First-principles data

compound; symmetry; theory; reciprocal of the direction-averaged inverse hole effective mass [mₑ]
indium aluminum nitride InAlN₂; P6̄m2; DFT-PBE; 0.581